Simulation summary

We ran transition-state theory on optB88-vdW//r²SCAN+rVV10 on the reaction [CH3S]* + Ru(tmm)(CO)3 → [CH3S]Ru(tmm)(CO)2* + CO (Ru(tmm)(CO)3 = tricarbonyl(trimethylenemethane)ruthenium) at a full inhibitor layer of methanethiol (bound by MeSH → CH3S* + ½ H2; 6.3 per nm²) on Ru (0001), bare (1.57 nm² cell, gas at 10 Pa) (remark: not checked against measurements; an unconfirmed saddle; the separated products may be too high; with estimated vibrations) and found that its log₁₀ of the net reaction rate per surface site (s⁻¹) at 150 °C, side reactions ignored is -18.5, its log₁₀ of the net reaction rate per surface site (s⁻¹) at 250 °C, side reactions ignored is -15.2 and its log₁₀ of the net reaction rate per surface site (s⁻¹) at 350 °C, side reactions ignored is -12.9. We ran transition-state theory on r²SCAN+rVV10 on the reaction [C4H10O3P]* + Ru(tmm)(CO)3 → [C4H10O3P]Ru(tmm)(CO)2* + CO (Ru(tmm)(CO)3 = tricarbonyl(trimethylenemethane)ruthenium) at a full inhibitor layer of butylphosphonic acid (bound by BuPO3H2 + OH* → PC4H10O3* + H2O; 0.7 per nm²) on methyl-terminated amorphous SiO<sub>2</sub> with residual OH (2.8 Si-CH<sub>3</sub> and 1.4 OH per nm²), a model of SiOCH (1.45 nm² cell, gas at 10 Pa) (remark: not checked against measurements; an unconfirmed saddle; one patch of a glass that a learned potential made; the slab may have a lower form; with estimated vibrations) and found that its log₁₀ of the net reaction rate per surface site (s⁻¹) at 150 °C, side reactions ignored is -17.1, its log₁₀ of the net reaction rate per surface site (s⁻¹) at 250 °C, side reactions ignored is -13.9 and its log₁₀ of the net reaction rate per surface site (s⁻¹) at 350 °C, side reactions ignored is -11.8. When the reaction Ru(chd)(CO)2* + H2 → Ru(chd)(CO)2(H2) (which leaves the surface) on amorphous Si3N4 with 4.3 NH2 and 4.3 NH per nm², carrying the product of Ru(chd)(CO)3 → Ru(chd)(CO)2* + CO (1.16 nm² cell, gas at 10 Pa) is calculated with transition-state theory on r²SCAN+rVV10 (remark: not checked against measurements; its edge-sharing tetrahedra may be unusually reactive; one patch of a glass that a learned potential made; the slab has a lower form), the log₁₀ of the net reaction rate per surface site (s⁻¹) at 150 °C, side reactions ignored is -4.3, the log₁₀ of the net reaction rate per surface site (s⁻¹) at 250 °C, side reactions ignored is -2.7, the log₁₀ of the net reaction rate per surface site (s⁻¹) at 350 °C, side reactions ignored is -1.5 and the log₁₀ of the net reaction rate per surface site (s⁻¹) at 450 °C, side reactions ignored is -0.7. We ran transition-state theory on rev-vdW-DF2//r²SCAN+rVV10 on the reaction HfCl4 → HfCl3* + Cl* at a full inhibitor layer of acetic acid (bound by AcOH + OH* → C2H3O2* + H2O; 6.7 per nm²) on amorphous HfO<sub>2</sub> with 6.7×10¹⁴ OH/cm² (1.19 nm² cell, gas at 10 Pa) (remark: not checked against measurements; from a constrained structure, not a true saddle; one patch of a glass that a learned potential made; other bonds change too; the final products' energy is unknown; with estimated vibrations) and found that its log₁₀ of the net reaction rate per surface site (s⁻¹) at 150 °C, side reactions ignored is -40.9, its log₁₀ of the net reaction rate per surface site (s⁻¹) at 250 °C, side reactions ignored is -32.9 and its log₁₀ of the net reaction rate per surface site (s⁻¹) at 350 °C, side reactions ignored is -27.8. We ran transition-state theory on r²SCAN+rVV10 on the reaction O-H* + Hf(NMe2)4 → O-Hf(NMe2)3* + HNMe2 (Hf(NMe2)4 = tetrakis(dimethylamido)hafnium) at a full inhibitor layer of bis(dimethylamino)dimethylsilane (bound by SiMe2(NMe2)2 + H* → SiC4H12N* + C2H7N; 1.8 per nm²), less one molecule per cell, on amorphous Al2O3 with 7.2 OH per nm² (1.11 nm² cell, gas at 10 Pa) (remark: not checked against measurements; crowded by its periodic images; one patch of a glass that a learned potential made; other bonds change too; the slab has a lower form; with estimated vibrations) and found that its log₁₀ of the net reaction rate per surface site (s⁻¹) at 150 °C, side reactions ignored is 4.1, its log₁₀ of the net reaction rate per surface site (s⁻¹) at 250 °C, side reactions ignored is 4.1 and its log₁₀ of the net reaction rate per surface site (s⁻¹) at 350 °C, side reactions ignored is 4.0. We ran transition-state theory on r²SCAN+rVV10 on the reaction Ru(tmm)(CO)3 → Ru(tmm)(CO)3* (between the inhibitors; Ru(tmm)(CO)3 = tricarbonyl(trimethylenemethane)ruthenium) at a full inhibitor layer of butanal (bound by butanal → C4H7O* + ½ H2; 4.0 per nm²), less one molecule per cell, on W (110), bare (1.48 nm² cell, gas at 10 Pa) (remark: not checked against measurements; from a constrained structure, not a true saddle; the inhibitors move aside, over an unknown barrier; the top may be a constrained point on the way into the layer; with estimated vibrations) and found that its log₁₀ of the net reaction rate per surface site (s⁻¹) at 150 °C, side reactions ignored is -1.6, its log₁₀ of the net reaction rate per surface site (s⁻¹) at 250 °C, side reactions ignored is -2.0 and its log₁₀ of the net reaction rate per surface site (s⁻¹) at 350 °C, side reactions ignored is -2.2. We ran transition-state theory on optB88-vdW//r²SCAN+rVV10 on the reaction MoCl5 → MoCl4* + Cl* at a full inhibitor layer of butanal (bound by butanal → C4H7O* + ½ H2; 5.6 per nm²) on bare TiN(100) slab (1.78 nm² cell, gas at 10 Pa) (remark: not checked against measurements; each molecule is taken to wait as the bound ion; from a constrained structure, not a true saddle; other bonds change too; the adsorbed precursor is ionized, so this holds only at about one per cell; the inhibitors move aside, over an unknown barrier; the product can fall back, so it assumes a further step that takes 1 s; the top may be a constrained point on the way into the layer; with estimated vibrations) and found that its log₁₀ of the net reaction rate per surface site (s⁻¹) at 250 °C, side reactions ignored is -7.3, its log₁₀ of the net reaction rate per surface site (s⁻¹) at 400 °C, side reactions ignored is -8.9 and its log₁₀ of the net reaction rate per surface site (s⁻¹) at 550 °C, side reactions ignored is -10.0. We ran transition-state theory on r²SCAN+rVV10 on the reaction [C5H13O2Si]* + Mo(PhEt)2 → [C5H13O2Si]Mo(PhEt)* + PhEt (Mo(PhEt)2 = bis(ethylbenzene)molybdenum) at a full inhibitor layer of trimethoxy(propyl)silane (bound by Si(nPr)(OMe)3 → SiC5H13O2* + CH2O* + ½ H2; 2.0 per nm²) on Mo (110), bare (1.54 nm² cell, gas at 10 Pa) (remark: not checked against measurements; from a constrained structure, not a true saddle; with estimated vibrations) and found that its log₁₀ of the net reaction rate per surface site (s⁻¹) at 150 °C, side reactions ignored is -11.5, its log₁₀ of the net reaction rate per surface site (s⁻¹) at 250 °C, side reactions ignored is -9.7 and its log₁₀ of the net reaction rate per surface site (s⁻¹) at 350 °C, side reactions ignored is -8.5.